Calculated properties

Q: What does rev-vdW-DF2 give for the conversion of adsorbed TaCl5 and adsorbed AlCl2 into adsorbed TaCl4 and adsorbed AlCl3 on Al-terminated Al3Ta(110)?
A: The stretched Ta-Cl bond length in the TS geometry (bond breaking) is 3.16 Å, the r(Cl···Al) of the newly forming bond in the transition structure is 2.36 Å, the magnitude of the TS imaginary frequency with the slab atoms held fixed is 36 cm-1, the net atomic Bader charges summed over the adsorbate in the transition state is -2.24 e and the ZPVE correction to the forward barrier height is 0.00 eV.

Q: What does rev-vdW-DF2 give for the reaction Ta(CH3)3Cl2* + Si* → Ta(CH3)3Cl* + SiCl* on Si-terminated TaSi2(10-12) (remark: a lower path, on which other bonds change too, may exist)?
A: The stretched Ta-Cl bond length in the TS geometry (bond breaking) is 2.64 Å, the r(Cl···Si) of the newly forming bond in the transition structure is 2.51 Å, the magnitude of the TS imaginary frequency with the slab atoms held fixed is 93 cm-1, the net atomic Bader charges summed over the adsorbate in the transition state is -0.88 e and the ZPVE correction to the forward barrier height is -0.04 eV.

Q: What does rev-vdW-DF2 give for the surface reaction Ta(CH3)2Cl2(a) → Ta(CH3)2Cl(a) + Cl(a) on the N termination of ε-TaN(10-11)?
A: The stretched Ta-Cl bond length in the TS geometry (bond breaking) is 3.12 Å, the magnitude of the TS imaginary frequency with the slab atoms held fixed is 25 cm-1, the net atomic Bader charges summed over the adsorbate in the transition state is -0.39 e and the ZPVE correction to the forward barrier height is -0.06 eV.